DFT results

compound & system & functional & remark & result \\
\hline
ZrO2/SiO2/Si(001) & O atom (bonded to 2 Si at 1.61 to 1.65 Å with an angle of 148°; 2.2 Å from the defect's centre; 1.1 Å into the amorphous SiO2 from the Si/SiO2 interface at the channel's upper face) at an O vacancy (charge 0; 0.1 Å into the amorphous SiO2 from the Si/SiO2 interface at the channel's upper face) in a stack & PBEsol ΔSCF on HSE06 geometries & atoms' shifts narrowly missed their lab check; one small model of the interface & core-level O 1s binding-energy shift (relative to the mean line inside the amorphous SiO2 on the channel's upper face without the defect) -0.57 eV; initial-state part of the O 1s shift (relative to the mean line inside the amorphous SiO2 on the channel's upper face without the defect) 0.05 eV; final-state (screening) part of the O 1s shift (relative to the mean line inside the amorphous SiO2 on the channel's upper face without the defect) -0.62 eV \\
Al2O3 on a 4H-SiC(0001) substrate & O atom (bonded to 1 C at 1.44 Å and 1 Al at 1.74 Å with an angle of 139°; 2.5 Å from the defect's centre; 0.5 Å into the amorphous Al2O3 from the interface at the C face (000-1) of 4H-SiC) at an O vacancy (charge -2; 1.8 Å into the amorphous Al2O3 from the interface at the C face (000-1) of 4H-SiC) in a stack & r2SCAN ΔSCF on HSE06 geometries & atoms' shifts narrowly missed their lab check; one small model of the interface & core-level O 1s binding-energy shift (relative to the mean line inside the amorphous Al2O3 without the defect) -1.29 eV \\
a-SiO2-coated a-InGaZnO4 & O atom (bonded to 2 Si at 1.63 to 1.66 Å with an angle of 131°; 1.5 Å from the defect's centre; 5.4 Å into the amorphous SiO2 from the interface) at interstitial H (charge +1; 4.1 Å into the amorphous SiO2 from the interface) in a stack & PBEsol ΔSCF on HSE06 geometries & atoms' shifts narrowly missed their lab check; one small model of the interface; includes this model's interface dipole & core-level O 1s binding-energy shift (relative to the mean line inside the amorphous InGaZnO4 without the defect) 2.96 eV; initial-state part of the O 1s shift (relative to the mean line inside the amorphous InGaZnO4 without the defect) 1.16 eV; final-state (screening) part of the O 1s shift (relative to the mean line inside the amorphous InGaZnO4 without the defect) 1.80 eV \\
amorphous SiO2 with 2.1 OSiMe3 and 2.1 OH per nm² & O atom (in C11H20O2; bonded to C, and to Si of the surface; accepting an H bond from O) of reacted 2,2,6,6-tetramethyl-3,5-heptanedione (enol) (turned into C12H23O2 (with CH3 from the slab, on Si)), coverage 0.69 per nm² & PBEsol ΔSCF on r2SCAN+rVV10 geometries & not checked against measurements; one small patch, and a learned potential made the glass; the surface is metastable, as it has a lower form; other products may be lower & core-level O 1s binding-energy shift (relative to O bonded to C in gaseous Hthd) -0.48 eV \\
amorphous In-Ga-Zn-O (In:Ga:Zn = 1:4:1) & O atom (of a hydroxyl; neighbours Ga at 1.87 Å (which has 5 O), Ga at 1.98 Å (5 O); H at 0.964 Å; 0.96 Å from the defect) at interstitial H (charge +1; as a hydroxyl; nearest metals Ga at 2.5 Å, Ga at 2.5 Å, Ga at 2.8 Å, Ga at 2.8 Å and In at 3.0 Å) & HSE06 ΔSCF on r2SCAN geometries & a learned potential made the glass; without the cell's charged background, about 0.2 eV higher per unit of positive charge & core-level O 1s binding-energy shift (relative to its element's mean in the defect-free film) 1.42 eV \\
m-phase HfO2(001) on an amorphous SiO2 layer & O atom (bonded to 1 Al at 1.90 Å and 2 Hf at 2.15 to 2.19 Å; bonded to the added Al; 1.8 Å into the monoclinic HfO2 from the interface) at an O vacancy with 2 Al in place of 2 Hf beside it (charge -2; 1.3 Å into the monoclinic HfO2 from the interface) in a stack & r2SCAN ΔSCF on HSE06 geometries & atoms' shifts narrowly missed their lab check; one small model of the interface; includes a wider rearrangement of the stack & core-level O 1s binding-energy shift (relative to the mean line inside the monoclinic HfO2 without the defect) -0.87 eV \\
a-InGaO (In:Ga = 1:2) & O atom (neighbours Ga at 1.83 Å (which has 4 O), In at 2.12 Å (5 O), In at 2.26 Å (6 O)), defect-free, quenched sample 5 & r2SCAN ΔSCF & not checked against measurements; a learned potential made the glass & core-level O 1s binding-energy shift (relative to its element's mean in the defect-free film) 0.27 eV \\
amorphous In-Ga oxide (In:Ga = 3:1) & O atom (neighbours Ga at 1.98 Å (which has 5 O), Ga at 2.03 Å (5 O), In at 2.22 Å (6 O), In at 2.24 Å (6 O)), defect-free, quenched sample 7 & LAK ΔSCF on r2SCAN geometries & not checked against measurements; a learned potential made the glass & core-level O 1s binding-energy shift (relative to its element's mean in the defect-free film) 0.17 eV \\
a-InZnO (In:Zn = 1:3) & O atom (of a hydroxyl; neighbours Zn at 2.00 Å (which has 4 O), Zn at 2.08 Å (4 O), Zn at 2.10 Å (4 O); H at 0.972 Å; 0.97 Å from the defect) at interstitial H (charge -1; as a hydroxyl; nearest metals In at 2.5 Å, Zn at 2.5 Å, Zn at 2.6 Å, Zn at 2.6 Å and Zn at 2.7 Å) & HSE06 ΔSCF on r2SCAN geometries & a learned potential made the glass; it may ionize in a larger cell; metals trap two of the electrons, and in HSE06 such forms are almost never as stable as charge +1; includes a lasting rearrangement of the glass; without the cell's charged background, about 0.2 eV higher per unit of positive charge & core-level O 1s binding-energy shift (relative to its element's mean in the defect-free film) 1.59 eV \\
amorphous In-Ga-Zn-O (In:Ga:Zn = 2:3:1) & O atom (neighbours Ga at 1.89 Å (which has 4 O), Zn at 2.02 Å (4 O), Zn at 2.04 Å (4 O), In at 2.13 Å (5 O); 2.64 Å from the defect) at an O vacancy (charge +2; the missing O was bonded to 2 In and 2 Ga; nearest metals Ga at 2.2 Å, In at 2.4 Å, In at 2.5 Å, Ga at 3.0 Å and Ga at 3.3 Å) & LAK ΔSCF on r2SCAN geometries & not checked against measurements; a learned potential made the glass; without the cell's charged background, about 0.2 eV higher per unit of positive charge & core-level O 1s binding-energy shift (relative to its element's mean in the defect-free film) 1.07 eV \\
a-InGaO (In:Ga = 1:5) & O atom (neighbours Ga at 1.90 Å (which has 4 O), Ga at 1.90 Å (3 O), Ga at 1.97 Å (5 O); 2.42 Å from the defect) at an O vacancy holding one H (charge -1; as H on metal; the missing O was bonded to 3 Ga; nearest metals Ga at 1.7 Å, Ga at 1.8 Å, Ga at 2.2 Å, In at 3.2 Å and Ga at 3.4 Å) & HSE06 ΔSCF on r2SCAN geometries & not checked against measurements; a learned potential made the glass; metals trap two of the electrons, and in HSE06 such forms are almost never as stable as charge +1; without the cell's charged background, about 0.2 eV higher per unit of positive charge & core-level O 1s binding-energy shift (relative to its element's mean in the defect-free film) 0.45 eV \\
a-GaZnO (Ga:Zn = 5:1) & O atom (of a hydroxyl; neighbours Ga at 1.97 Å (which has 4 O), Ga at 2.22 Å (5 O), Zn at 2.22 Å (5 O); H at 0.972 Å; 0.97 Å from the defect) at interstitial H (charge -1; as a hydroxyl; nearest metals Ga at 2.2 Å, Zn at 2.5 Å, Ga at 2.5 Å, Ga at 2.7 Å and Ga at 3.1 Å) & r2SCAN ΔSCF & a learned potential made the glass; metals trap two of the electrons; includes a lasting rearrangement of the glass; without the cell's charged background, about 0.2 eV higher per unit of positive charge & core-level O 1s binding-energy shift (relative to its element's mean in the defect-free film) 0.16 eV \\
bare hexagonal La2O3(0001) & surface O atom (bonded to 3 La, and to C of the adsorbate; 0.4 Å above the adsorbate-free surface's top heavy atom) beside intact adsorbed hexafluoroacetylacetone (enol), coverage 0.83 per nm² & HSE06 ΔSCF on r2SCAN+rVV10 geometries & its lab check passed, but had no case like this; the substrate's O line converged slowly; a little less sure, as it converged slowly & core-level O 1s binding-energy shift (relative to the substrate's own line) 2.66 eV \\
amorphous In-Ga-Zn-O (In:Ga:Zn = 2:1:3) & O atom (neighbours Ga at 1.85 Å (which has 4 O), Zn at 1.99 Å (4 O), Zn at 2.05 Å (4 O), Zn at 2.06 Å (4 O)), defect-free, quenched sample 3 & r2SCAN ΔSCF & not checked against measurements; a learned potential made the glass & core-level O 1s binding-energy shift (relative to its element's mean in the defect-free film) 0.68 eV \\
(0001) Al0.25Ga0.75N capped with Al2O3 & O atom (bonded to 2 Al at 1.76 to 1.79 Å and 1 Ga at 2.06 Å; 2.5 Å from the defect's centre; 1.1 Å into the amorphous Al2O3 from the interface at the Ga face (0001) of Al0.25Ga0.75N) at an O vacancy (charge +2; 3.0 Å into the amorphous Al2O3 from the interface at the Ga face (0001) of Al0.25Ga0.75N) in a stack & r2SCAN ΔSCF on HSE06 geometries & atoms' shifts narrowly missed their lab check; one small model of the interface; the glass has partly ordered & core-level O 1s binding-energy shift (relative to the same atom without the defect) 1.54 eV \\
a-GaZnO (Ga:Zn = 1:1) & O atom (neighbours Ga at 1.81 Å (which has 4 O), Zn at 1.92 Å (4 O), Zn at 2.01 Å (4 O); 3.58 Å from the defect) at an O vacancy holding one H (charge -1; as H on metal; the missing O was bonded to 2 Ga and 2 Zn; nearest metals Ga at 1.7 Å, Zn at 2.1 Å, Ga at 2.3 Å, Zn at 2.4 Å and Zn at 2.8 Å) & r2SCAN ΔSCF & not checked against measurements; a learned potential made the glass; it may ionize in a larger cell; metals trap two of the electrons; without the cell's charged background, about 0.2 eV higher per unit of positive charge & core-level O 1s binding-energy shift (relative to its element's mean in the defect-free film) -0.62 eV \\